Calculated properties

| formula | case | theory | remark | result |
|---|---|---|---|---|
| hcp Ru(0001) / 4 atomic planes of fcc Al(111) / hcp Ru(0001) junction | ordered bottom → top, strained ≤2.8%, close-packed directions in parallel | DFT-PBEsol | the same calculation in r2SCAN missed its lab check; an idealized interface | work of adhesion between the aluminum and the upper ruthenium 4.95 J m⁻² |
| Ti-terminated rock-salt TiN(111) / MnP-type NiSi(010) junction | bottom layer named first, 15:4 surface-cell coincidence, residual strain ≤ 3%, close-packed rows at 6° to those of the preceding crystal | DFT-PBEsol | the same calculation in r2SCAN missed its lab check; an idealized interface | W_ad (NiSi on TiN) 4.41 J m⁻² |
| bcc Mo(110) / Al-terminated Cmmm Al2Ti(001) junction | bottom layer named first, 14:4 surface-cell coincidence, residual strain ≤ 2.4%, close-packed rows at 5° to those of the preceding crystal | DFT-r2SCAN | this method missed its lab check; an idealized interface | W_ad (Al2Ti on Mo) 3.76 J m⁻² |
| fcc Rh(111) / 1 atomic plane of bcc Ta(110) / fcc Rh(111) junction | bottom/middle/top, surface cell ratio 11:9:11, ε_max = 0.4%, in-plane rotation of close-packed rows between adjacent crystals 5° (lower interface), 5° (upper interface), twin-related leads | DFT-r2SCAN | this method missed its lab check; an idealized interface; it has moments that may be an artifact | work of adhesion between the tantalum and the upper rhodium 5.88 J m⁻² |
| C54 TiSi2(001) / 7 atomic planes of Ta-terminated rock-salt TaN(111) / C54 TiSi2(001) junction | lowest layer first, 2D unit cells matched 3:7:3, largest strain 0.4%, 18° then 18° between close-packed rows of neighboring crystals, shortest axis a, longest axis c | DFT-r2SCAN | this method missed its lab check; an idealized interface; it has moments that may be an artifact; a lower structure may exist | work of adhesion between the TaN and the upper TiSi2 4.38 J m⁻² |
| the coincidence interface of RuAl(110) with Ta-terminated WC-type TaN(0001) | matched at 6:10 surface cells, rotated by 24.7°, TaN strained by 1.6% and -0.5% | DFT-r2SCAN | this method missed its lab check; an idealized interface | work of adhesion 5.07 J m⁻² |
| Al-terminated θ-CuAl2(110) / 4 atomic planes of W2N (fcc metal with ordered N in half of its octahedral holes)(001) / Al-terminated θ-CuAl2(110) junction | bottom/middle/top, surface cell ratio 5:6:5, ε_max = 3.7%, in-plane rotation of close-packed rows between adjacent crystals 16° (lower interface), 16° (upper interface) | DFT-r2SCAN | this method missed its lab check; an idealized interface; a lower structure may exist | work of adhesion between the W2N and the upper CuAl2 2.24 J m⁻² |
| Ir(111) under a methylated silica monolayer that faces it with 2 methyl groups and 2 hydroxyl groups per Si8O12 cell | simplified model of a low-permittivity dielectric | RPA | not checked against measurements; an idealized interface; sensitive to the k-points | work of adhesion 0.161 J m⁻² |
| coherent interface of Cu(111) with Ru(0001) | domain matching at 1:1 surface unit cells, 0° twist, Ru carrying strains of -6.5% and -6.5% | RPBE | the same calculation in r2SCAN missed its lab check; an idealized interface; the partner is strained, as a thick film wouldn't be; a lower structure may exist; the partner has distorted; its electronic or magnetic state is unsure | work of adhesion 2.84 J m⁻² |
| rock-salt TiN(001) barrier layer of 4 atomic planes between fcc Ir(111) leads | layers given from bottom to top, coincidence supercell of 16:11:16 surface cells, strain ≤ 2.4%, close-packed directions rotated by 4° then 4° from one crystal to the next, both leads in the same orientation | RPBE | the same calculation in r2SCAN missed its lab check; an idealized interface; a lower structure may exist | interfacial adhesion energy of the top Ir on TiN 1.35 J m⁻² |
| coincidence interface of tetragonal MoSi2(110) with Ta-terminated WC-type TaN(0001) | surface cell ratio 4:9, misorientation 0.1°, ε1 = 2.8% and ε2 = 2.5% in TaN | DFT-PBEsol | the same calculation in r2SCAN missed its lab check; an idealized interface | work of adhesion 4.80 J m⁻² |
| bcc W(110) / Si-terminated fluorite NiSi2(111) junction | bottom layer named first, 15:8 surface-cell coincidence, residual strain ≤ 2%, close-packed rows at 5° to those of the preceding crystal | DFT-r2SCAN | this method missed its lab check; an idealized interface | W_ad (NiSi2 on W) 3.24 J m⁻² |